According to HSE06 ΔSCF on r2SCAN+rVV10 geometries, a surface O atom (bonded to Si, and to Mo of the adsorbate; 0.4 Å below the adsorbate-free surface's top heavy atom) beside the adsorbed product of the step O-H* + Mo(NtBu)2(NMe2)2 → O-Mo(NtBu)2(NMe2)* + HNMe2 on hydroxylated α-cristobalite SiO2(101) (single silanols, 4.9 OH/nm²) (adsorbed at an areal density of 0.61/nm²) (remark: its lab check passed, but had no case like this; the product may have lower forms) has an O 1s BE (vs. E_vac of the adsorbate-free surface, one-point calibration to experiment) of 536.60 eV and a ΔBE(O 1s) vs. the substrate peak of -1.35 eV.

At the LAK on r2SCAN geometries level, an In atom (bonded to 5 O; to 6 O without the defect; 2.71 Å from the defect) at an O vacancy holding two H (charge +2; as one H on metal and a hydroxyl; the missing O was bonded to 1 In, 1 Ga and 2 Zn; nearest metals Ga at 1.8 Å, Zn at 2.1 Å, In at 2.3 Å, Zn at 2.5 Å and Zn at 3.3 Å) in a-InGaZnO4 obtained at a quenching rate of 270 K ps⁻¹ (remark: such values missed their lab check, which had only other elements; a learned potential made the glass) shows a ¹¹⁵In quadrupole coupling C_Q (eQV_zz/h) of 323 MHz.